DFT results

| Crystal | Case | Functional | Remark | Result |
|---|---|---|---|---|
| Si(001)-(2×1) surface terminated with hydrogen except at the reaction site | band of the symmetric Si-H stretch of SiH3 bonded to Ge (2 modes per cell) at the reacting site after the step Si2H6(g) → SiH3* + SiH3* (at neighbouring atoms of two dimers in one row (bare Ge and bare Ge)), 2.4 nm² supercell | r2SCAN+rVV10 | not checked against measurements; this method's intensities are noisy on Si and Ge, and weak ones by twofold or more; the product may have lower forms | infrared band strength per cell for out-of-plane polarisation 33 km/mol |
| α-cristobalite SiO2(101) with 4.9 single silanols per nm² | band of the scissor of CH2 bonded to C and Si (one mode per cell) at the reacting site after the step O-H* + Si(nPr)(OMe)3 → O-Si(nPr)(OMe)2* + MeOH, 1.6 nm² cell | GGA-PBEsol | not checked against measurements; the product may have lower forms; rough, from few k-points | infrared intensity per cell, sum of the two in-plane polarizations 0.2 km/mol |